- Cl$_{5}$NbRb$_{2}$Se [I4mm, #107]: r²SCANh photon energy at which the absorption coefficient reaches 10 μm⁻¹ 3.160 eV, optical reflectivity at a wavelength of 589 nm 12.75 %, n at 589 nm 2.111, Im(ñ) at 589 nm 0.000, n at 193 nm 1.799, Im(ñ) at 193 nm 0.961
- ordered In$_{0.25}$Al$_{0.75}$As$_{0.25}$Sb$_{0.75}$ [Amm2, #38]: r²SCAN+D3(BJ) photon energy at which the absorption coefficient reaches 10 μm⁻¹ 2.205 eV, optical reflectivity at a wavelength of 589 nm 36.35 %, n at 589 nm 4.005, Im(ñ) at 589 nm 0.341, n at 193 nm 0.941, Im(ñ) at 193 nm 2.400
- CdF$_{6}$Zr [Cmme, #67], using the PbZrF$_{6}$ cell parameters: r²SCAN photon energy at which the absorption coefficient reaches 10 μm⁻¹ 5.581 eV, optical reflectivity at a wavelength of 589 nm 5.429 %, n at 589 nm 1.608, Im(ñ) at 589 nm 0.000, n at 193 nm 1.760, Im(ñ) at 193 nm 0.269
- BiO$_{3}$Sr [C2/m, #12]: mBJ photon energy at which the absorption coefficient reaches 10 μm⁻¹ 1.528 eV, optical reflectivity at a wavelength of 589 nm 23.06 %, n at 589 nm 1.300, Im(ñ) at 589 nm 1.212, n at 193 nm 2.124, Im(ñ) at 193 nm 0.766